First-principles data

## tetragonal TiAlLiSe₄ in I-4, no. 82
DFT-PBEsol results
elastic constant C13: 20.22 GPa
elastic constant C33: 36.72 GPa
elastic constant C44: 13.78 GPa
median energy of the optical transitions: 3.869 eV
Poisson's ratio (Hill average): 0.297
longitudinal speed of sound in a polycrystal: 3.047 km/s

## monoclinic Al₄CoNb₂ in Cm, no. 8
DFT-HSE06 results
formation energy: -0.33 eV per atom

## ZnSiP2 in Pna21
DFT-PBEsol results
volume: 18.7 Å³ per atom

## WRu2Pt in Amm2
HSE03 results
density of states within about 0.2 eV of the Fermi level: 0.524 states/eV per atom

## monoclinic Pt₄Co₂Cu₂Fe in Cm, no. 8
DFT-PBEsol results
magnetic moment: 0.89 μB per atom

## Ga4Al4Se7S in P3m1
rVV10 results
volume: 25.3 Å³ per atom

## C12H4F4Cl2Se2 in P-1, -0.5% uniaxial strain along [010]
rVV10 results
remark: doubtful
electron effective mass: 5.93 electron masses

## monoclinic ZnPb₂O₂Cl₂ in C2/m, no. 12, +3% biaxial strain in the (001) plane
DFT-r2SCAN results
computed smallest direct gap: 2.838 eV